Calculated properties

P_i in gallium(III) arsenide (q = -1, no scattering by free electrons or holes) was studied in r²SCAN + T-matrix and Boltzmann transport (remark: this method missed its lab check on dopants that give free carriers; the defect's scattering is probably a little low), where its defect concentration for a 10% reduction in lattice thermal conductivity at 300 K equals 4.2e+18 per cm³ and its defect concentration for a 50% reduction in lattice thermal conductivity at 300 K equals 6.9e+19 per cm³. Within HSE06 (partly with r²SCAN force constants) + T-matrix and Boltzmann transport, Al_i in indium(III) phosphide (charge state +2, 1 unpaired electron, free-carrier scattering neglected) (remark: the same calculation in r2SCAN missed its lab check on dopants that give free carriers; the defect's scattering is probably a little low; leaves out scattering by the defect's spin or reorientation) is found to have a defect concentration for a 10% reduction in lattice thermal conductivity at 300 K of 3.7e+18 per cm³ and a defect concentration for a 50% reduction in lattice thermal conductivity at 300 K of 5.6e+19 per cm³. Within r²SCAN + T-matrix and Boltzmann transport, Ga_Zn in zinc(II) selenide (q = +1, no scattering by free electrons or holes) (remark: this method missed its lab check on dopants that give free carriers; the defect's scattering is probably a little low) is found to have a defect concentration for a 10% reduction in lattice thermal conductivity at 300 K of 1.8e+20 per cm³. As_i in zinc-blende boron phosphide in F-43m (q = +1, no scattering by free electrons or holes) was studied in HSE06 (partly with r²SCAN force constants) + T-matrix and Boltzmann transport (remark: the same calculation in r2SCAN missed its lab check on dopants that give free carriers; from a small supercell, whose images affect the defect strongly), where its defect concentration for a 10% reduction in lattice thermal conductivity at 300 K equals 8.7e+17 per cm³ and its defect concentration for a 50% reduction in lattice thermal conductivity at 300 K equals 1.7e+19 per cm³. Na_In in indium gallium zinc oxide in R3m (ordered model, q = 0, orientational average) was studied in HSE06 (partly with r²SCAN force constants) + T-matrix and Boltzmann transport (remark: the same calculation in r2SCAN missed its lab check; the real, disordered material conducts heat much less well), where its defect concentration for a 10% reduction in lattice thermal conductivity at 300 K equals 1.8e+19 per cm³ and its defect concentration for a 50% reduction in lattice thermal conductivity at 300 K equals 3e+20 per cm³. Within r²SCAN + T-matrix and Boltzmann transport, Mn_Zn in zinc(II) oxide (q = +1, 4 unpaired e⁻, directional avg., excl. free-carrier scattering) (remark: this method missed its lab check on dopants that give free carriers; the defect's scattering is probably a little low; leaves out scattering by the defect's spin or reorientation) is found to have a defect concentration for a 10% reduction in lattice thermal conductivity at 300 K of 2.9e+19 per cm³ and a defect concentration for a 50% reduction in lattice thermal conductivity at 300 K of 4.2e+20 per cm³. Cu_Si in 3C-silicon carbide in F-43m (charge state -1, 2 unpaired electrons, free-carrier scattering neglected) was studied in HSE06 (partly with r²SCAN force constants) + T-matrix and Boltzmann transport (remark: the same calculation in r2SCAN missed its lab check on dopants that give free carriers; the defect's scattering is probably a little low; leaves out scattering by the defect's spin or reorientation; may not be converged in the phonon mesh; rough, as its electronic state depends on the k-points), where its defect concentration for a 10% reduction in lattice thermal conductivity at 300 K equals 9.8e+17 per cm³ and its defect concentration for a 50% reduction in lattice thermal conductivity at 300 K equals 2.2e+19 per cm³. La_Ga in gallium(III) nitride (+1 charge state with 1 unpaired spin, without phonon-carrier scattering, isotropic average) was studied in HSE06 (partly with r²SCAN force constants) + T-matrix and Boltzmann transport (remark: the same calculation in r2SCAN missed its lab check on dopants that give free carriers; the defect's scattering is probably a little low; leaves out scattering by the defect's spin or reorientation; rough, as its electronic state depends on the k-points), where its defect concentration for a 10% reduction in lattice thermal conductivity at 300 K equals 1.6e+18 per cm³ and its defect concentration for a 50% reduction in lattice thermal conductivity at 300 K equals 3.3e+19 per cm³. B_O in c-indium sesquioxide (charge state +5, B relaxed off-center, resembling an interstitial–vacancy pair, free-carrier scattering neglected) was studied in HSE06 (partly with r²SCAN force constants) + T-matrix and Boltzmann transport (remark: the same calculation in r2SCAN missed its lab check on dopants that give free carriers; the defect's scattering is probably a little low), where its defect concentration for a 10% reduction in lattice thermal conductivity at 300 K equals 1.5e+19 per cm³ and its defect concentration for a 50% reduction in lattice thermal conductivity at 300 K equals 2.7e+20 per cm³. Se_O in corundum (aluminium oxide) (charge state +4, off-site Se (interstitial–vacancy-like), free-carrier scattering neglected, directionally averaged) was studied in HSE06 (partly with r²SCAN force constants) + T-matrix and Boltzmann transport (remark: the same calculation in r2SCAN missed its lab check on dopants that give free carriers; the defect's scattering is probably a little low), where its defect concentration for a 10% reduction in lattice thermal conductivity at 300 K equals 1.1e+19 per cm³ and its defect concentration for a 50% reduction in lattice thermal conductivity at 300 K equals 1.7e+20 per cm³. Al_i in indium(III) arsenide (q = +3, no scattering by free electrons or holes) was studied in r²SCAN + T-matrix and Boltzmann transport (remark: this method missed its lab check on dopants that give free carriers; the defect's scattering is probably a little low; the host's gap nearly or wholly closes in this functional), where its defect concentration for a 10% reduction in lattice thermal conductivity at 300 K equals 7.3e+18 per cm³ and its defect concentration for a 50% reduction in lattice thermal conductivity at 300 K equals 1.5e+20 per cm³. Within HSE06 (partly with r²SCAN force constants) + T-matrix and Boltzmann transport, B_i in zinc-blende aluminium phosphide in F-43m (q = +1, no scattering by free electrons or holes) (remark: the same calculation in r2SCAN missed its lab check on dopants that give free carriers; the defect's scattering is probably a little low; from a small supercell, whose images affect the defect strongly) is found to have a defect concentration for a 10% reduction in lattice thermal conductivity at 300 K of 4.3e+18 per cm³ and a defect concentration for a 50% reduction in lattice thermal conductivity at 300 K of 7.5e+19 per cm³. Within r²SCAN + T-matrix and Boltzmann transport, interstitial P in zinc-blende GeSi in F-43m (ordered model, charge -1, no free-carrier scattering) (remark: this method missed its lab check on dopants that give free carriers; the real, disordered material conducts heat much less well) is found to have a defect concentration for a 10% reduction in lattice thermal conductivity at 300 K of 1.2e+18 per cm³ and a defect concentration for a 50% reduction in lattice thermal conductivity at 300 K of 1.9e+19 per cm³.